Zn3Al2Se6 [R3, #146]; GGA-PBEsol; mean electron effective mass 0.14 m_e
LaZnGa3 [I-4m2, #119]; BEEF-vdW; volume 20.7 Å³/atom
SrAgO2 [Cmmm]; HSE; calculated band gap 0.00 eV
Sn4S5 [I4/m, #87], +1.2% (110) biaxial strain; LDA; density of states within about 0.2 eV of the Fermi level 0.440 states/eV per atom; energy relative to the unstrained cell 2.087 meV/atom; mean in-plane stress, positive in tension 1.126 GPa